Within r2SCAN+rVV10, FeGa3O6 (P-6m2) is found to have a formation energy per atom of -1.95 eV per atom.

PdCu₃O₄ (Cmmm, No. 65) was studied in r2SCAN+U+rVV10, where its bulk modulus K equals 174 GPa.